PET-OMat-S (machine-learned potential) predicts that ZrMnCoGe (space group F-43m) (on the lattice of TiMnCoGe) (remark: without LO-TO splitting) has a maximum zone-center phonon frequency (no LO-TO splitting) of 294 1/cm. GGA-PBEsol gives orthorhombic Al3GaP3As (space group No. 25) (remark: without LO-TO splitting) a maximum zone-center phonon frequency (no LO-TO splitting) of 440 1/cm. rev-vdW-DF2 predicts that orthorhombic YGe3 (space group No. 63) (+2.4% biaxial strain in the (010) plane) (remark: without LO-TO splitting) has a maximum zone-center phonon frequency (no LO-TO splitting) of 232 1/cm. GGA-PBEsol gives rhombohedral Au2PdSn (space group No. 160) (remark: without LO-TO splitting) a maximum zone-center phonon frequency (no LO-TO splitting) of 179 1/cm. HSE predicts that trigonal Sr3SSe2 (space group No. 164) (-0.5% uniaxial strain along [1-100]) (remark: without LO-TO splitting) has a maximum zone-center phonon frequency (no LO-TO splitting) of 235 1/cm. r²SCAN predicts that tetragonal Ag2CdGeS4 (space group No. 121) (-2% uniaxial strain along [100]) (remark: without LO-TO splitting) has a maximum zone-center phonon frequency (no LO-TO splitting) of 374 1/cm. LDA gives cubic IrRh7 (space group No. 225) (remark: without LO-TO splitting) a maximum zone-center phonon frequency (no LO-TO splitting) of 258 1/cm. PET-MAD-S 1.6 (machine-learned potential) gives tetragonal Cd4MgS4Te (space group No. 119) (remark: without LO-TO splitting) a maximum zone-center phonon frequency (no LO-TO splitting) of 340 1/cm. HSE06+D3(BJ) gives orthorhombic AgSbS2 (space group No. 62) (remark: without LO-TO splitting) a maximum zone-center phonon frequency (no LO-TO splitting) of 360 1/cm. GGA-PBEsol predicts that tetragonal NiAuSn (space group No. 139) (+1.5% uniaxial strain along [100], other dimensions held) (remark: without LO-TO splitting) has a maximum zone-center phonon frequency (no LO-TO splitting) of 199 1/cm. GGA-PBEsol predicts that half-Heusler TiPtGe (remark: without LO-TO splitting) has a maximum zone-center phonon frequency (no LO-TO splitting) of 248 1/cm. GGA-PBEsol predicts that hexagonal ZrCuGe (space group No. 194) (remark: without LO-TO splitting) has a maximum zone-center phonon frequency (no LO-TO splitting) of 281 1/cm. GGA-PBEsol gives Zn2SeTe (space group I-42d) (remark: without LO-TO splitting) a maximum zone-center phonon frequency (no LO-TO splitting) of 213 1/cm. r²SCAN gives SrSiTeO6 (space group P-6c2) (remark: without LO-TO splitting) a maximum zone-center phonon frequency (no LO-TO splitting) of 822 1/cm. GGA-PBEsol gives L12 VIr3 (at 3 GPa) (remark: without LO-TO splitting) a maximum zone-center phonon frequency (no LO-TO splitting) of 189 1/cm. LDA predicts that cubic MgSc3O (space group No. 221) (remark: without LO-TO splitting) has a maximum zone-center phonon frequency (no LO-TO splitting) of 456 1/cm.